| crystal | system | theory | Sb–As distance to the 4 nearest As neighbors [Å] |
|---|---|---|---|
| indium arsenide | antimony-on-indium substitution, q = +2 | PBEsol | 2.65 |